Simulation summary

1. V6GeSn in Pm-3, No. 200: HSE12s density of states within about 0.2 eV of the Fermi level 1.066 states/eV per atom